Simulation summary

Nb4CTe5 (C2/m, No. 12) by r²SCAN => interband ε2 (0.5 eV) 29, interband ε2 (0.75 eV) 25, interband ε2 (1 eV) 22, interband ε2 (1.25 eV) 18, interband ε2 (1.5 eV) 16, interband ε2 (2 eV) 13
KGdTe2 (R-3m, No. 166) by r²SCAN+rVV10 => distance to the next valence band of its spin 0.00 eV
Ti4C2SeS (P-6m2, No. 187) by r²SCAN => permittivity at 633 nm (ε1) 0.86, permittivity at 633 nm (ε2) 13
Pd4Zn2GaSn (P4/mmm) by r²SCAN => permittivity at 633 nm (ε1) -6.1, permittivity at 633 nm (ε2) 4.6
Ti2NiPtCu2Al2 (P-4m2) by r²SCAN => electrons per atom (filled shells, Cu 3d) 9.7, band centre from the Fermi level (filled shells, Cu 3d) -3.52 eV, electrons per atom (filled shells, Al 3p) 2.8, band centre from the Fermi level (filled shells, Al 3p) -3.56 eV
Cs3Y2ScS6 (C2/m) by r²SCAN+rVV10 => electron effective mass 0.53 electron masses
BaPd2BiAs (P21/m) by HSE => theoretical band gap 0.00 eV
SrCoRuSi2 (I-4m2, No. 119) by r²SCAN => plasma frequency 3.61 eV, rms Fermi velocity 4.44 ×10⁵ m/s, resistivity times mean free path 17.7 ×10⁻¹⁶ Ω m², lowest plasma frequency 3.06 eV, highest plasma frequency 4.51 eV, resistivity times mean free path along best axis 12.5 ×10⁻¹⁶ Ω m²
Sc4RhCu3 (Pmmm) by r²SCAN => shear modulus 41.7 GPa, Young's modulus 111 GPa, Poisson ratio 0.33, density 5.83 g/cm³, hydrostatic bulk modulus 107 GPa, universal anisotropy index 0.27
Ti2VSbN (Cmcm) by r²SCAN => nearest neighbours (V–N) 2.02 Å, nearest neighbours (Ti–N) 2.09 Å, nearest neighbours (V–Sb) 2.80 Å
Sr3Ni4Sb4 (I-43m, No. 217) by r²SCAN => absorption of a small sphere in water (400 to 700 nm) 20 μm²/μm³, absorption of a small sphere in water (700 to 1350 nm) 9.2 μm²/μm³
Zr3NiPtAuZn3 (P-6) by r²SCAN => reflectance (450 nm) 55 %, reflectance (550 nm) 58 %, reflectance (633 nm) 60 %, reflectance (650 nm) 59 %
CePd2Ga (Pnma, No. 62) by r²SCAN => field gradient Vzz (Pd) -8.33 ×10²¹ V/m², field gradient's asymmetry (Pd) 0.85, quadrupole coupling size (Pd) 133 MHz, highest NQR line (Pd) 36.0 MHz, field gradient Vzz (Ga) 5.68 ×10²¹ V/m², field gradient's asymmetry (Ga) 0.08
PaCo6Si4 (P-6m2, No. 187) by r²SCAN => nearest neighbours (Co–Si) 2.26 Å, nearest neighbours (Pa–Si) 2.92 Å
Sr2Pd3Ga4Sn (P-4m2, No. 115) by r²SCAN => width of hyperbolic range 0.00 eV, mean interband ε2 from 800 to 2500 nm 39
Ba2Pt4In3Ge (P-4m2, No. 115) by r²SCAN => width of hyperbolic range 0.00 eV, mean interband ε2 from 800 to 2500 nm 38